## K_Ta substitutional defect in amorphous Ta50C25N25, mean of the per-site values
PBEsol on r2SCAN geometries results
remark: not checked against measurements; a learned potential made the glass; some hops end in hardly any well; only 1 site gave a value; sites were chosen for an easy hop of the host's atom
barrier to jump into a neighbouring Ta vacancy: 0.21 eV